First-principles data

Within transition-state theory on rev-vdW-DF2//r2SCAN+rVV10, the reaction SiH2(NHtBu)2 → SiH2(NHtBu)* + NHtBu* (dissociative adsorption) on bare α-Al2O3(0001) (1.37 nm² cell) (remark: r2SCAN+rVV10 missed its lab check on barriers) is found to have a log10 of the first-order rate constant in s⁻¹ for barrier crossing from the adsorbed state at 100 °C of 5.0, a log10 of the first-order rate constant in s⁻¹ for barrier crossing from the adsorbed state at 200 °C of 6.8, a log10 of the first-order rate constant in s⁻¹ for barrier crossing from the adsorbed state at 300 °C of 7.9 and a log10 of the first-order rate constant in s⁻¹ for barrier crossing from the adsorbed state at 400 °C of 8.8.